Compound  Case  Method  Remark  Isotropic ⁵³Cr hyperfine coupling a [MHz]  Axial ⁵³Cr hyperfine coupling b (A∥ = a + 2b) [MHz]
silicon (Si)  Cr substitutional, charge 0, spin 1, about Td symmetry, nucleus: Cr with 4 Si at 2.44 to 2.45 Å, part of the defect and with the most spin  DD-PBE0 on HSE06 geometries  transition-metal guests' couplings missed their lab check; may be spin-contaminated; the orbital term is left out, and may be large  9.13  0.00